At the GGA-PBEsol level, TaNbN2 (Cmc21) shows a K_0 of 350 GPa.

At the r²SCAN level, Ti5Ga4 (P63/mcm) shows a N(E) within ~0.4 eV of E_F of 0.988 states/eV per atom.

At the GGA-PBEsol level, the NaAgH2F4(010) surface (C2/m, monoclinic) (5.3 Å film) shows an ionization potential (IP) of 5.77 eV.

At the PBE+D3(BJ) level, MgCdZn2S4 (P3m1, trigonal) shows a calculated E_g of 1.71 eV.